First-principles data

Crystal & Symmetry & Case & Functional & Calculated energy gap [eV] \\
\hline
tetragonal Mo$_2$HfCN$_2$ & I4mm, No. 107 & using the HfNb$_2$CN$_2$ cell parameters & r²SCAN+D3(BJ)+SOC & 0.00 \\
trigonal Al$_4$NP$_3$ & P3m1, No. 156 & - & B1WC & 1.35 \\